First-principles data

1. (2×1)-reconstructed Si(100) surface with each dimer capped by one OH and one H and all OH on the same side of the row, band of the Si-O stretch of OH bonded to Hf and Si (one mode per cell) at the reacting site before the step O-H* + O-HfCl3* → (O)2HfCl2* + HCl (earlier: HfCl4 binds at O-H and loses Cl as HCl), 1.2 nm² per periodic cell: rev-vdW-DF2 (remark: not checked against measurements) per-cell infrared absorption intensity for light polarized normal to the surface 29 km/mol
2. OH-terminated α-cristobalite SiO₂(101) with 4.9 single Si-OH groups per nm², band of the Si-O stretch of O bonded to Hf and Si (mixed with the bend of OH bonded to Hf and Si; one mode per cell) at the reacting site after the step O-HfCl3* + Me2NNH2 → O-HfCl2(NHNMe2)* + HCl (earlier: HfCl4 binds at O-H and loses Cl as HCl), 1.6 nm² per periodic cell: rev-vdW-DF2 (remark: not checked against measurements; the product may have lower forms) per-cell infrared absorption intensity for light polarized normal to the surface 440 km/mol
3. amorphous InGaZnO₄ with 6.9 OH/nm², band of the skeletal bend at SiH2 bonded to N and O (mixed with the skeletal bend at C bonded to three C and N; rock of CH3 bonded to C; one mode per cell) at the reacting site before the step O-H* + O-SiH2(NHtBu)* → (O)2SiH2* + tBuNH2 (earlier: SiH2(NHtBu)2 binds at O-H and loses NHtBu as tBuNH2), 1.2 nm² per periodic cell: GGA-PBEsol (remark: not checked against measurements; one small patch, and a learned potential made the glass) per-cell infrared absorption intensity for light polarized normal to the surface 0.8 km/mol